Calculated properties

compound, space group, case, functional, remark, result
HfO2 (hafnium(IV) oxide), "Pca2_1, No. 29", "hafnium-site magnesium paired with hafnium-site tantalum (Mg(Hf)–Ta(Hf)), -2 charge state, S = 1/2, symmetry close to C1", HSE06, the electron may be partly the host's own, summed spin population Σρ(Hf) 0.06 electrons; summed spin population Σρ(Mg) 0.00 electrons; summed spin population Σρ(O) 0.23 electrons; summed spin population Σρ(Ta) 0.71 electrons
HfZrO4 (hafnium zirconate), "Pc, No. 7", "hafnium-site manganese (Mn(Hf)), polar o-phase, alternating Hf and Zr (001) layers, charge state +1, total spin S = 2, near-C1 point symmetry", r²SCAN on HSE06 geometries, a state with opposed spins is lower; the ground state is unsure, summed spin population Σρ(Hf) 0.00 electrons; summed spin population Σρ(Mn) 2.84 electrons; summed spin population Σρ(O) 1.15 electrons; summed spin population Σρ(Zr) 0.01 electrons
alpha-quartz silicon(IV) oxide, "P3_221, No. 154", "silicon-site hafnium paired with silicon-site tin (Hf(Si)–Sn(Si)), +1 charge state, S = 1/2, symmetry close to C1", r²SCAN on HSE06 geometries, -, summed spin population Σρ(Hf) -0.01 electrons; summed spin population Σρ(O) 1.02 electrons; summed spin population Σρ(Si) 0.00 electrons; summed spin population Σρ(Sn) -0.01 electrons
hafnon (hafnium(IV) silicate), -, "silicon-site phosphorus paired with hafnium-site titanium (P(Si)–Ti(Hf)), charge state 0, total spin 1/2, approximate point group C2v", r²SCAN on HSE06 geometries, -, summed spin population Σρ(Hf) 0.01 electrons; summed spin population Σρ(O) 0.06 electrons; summed spin population Σρ(P) 0.00 electrons; summed spin population Σρ(Si) 0.00 electrons; summed spin population Σρ(Ti) 0.92 electrons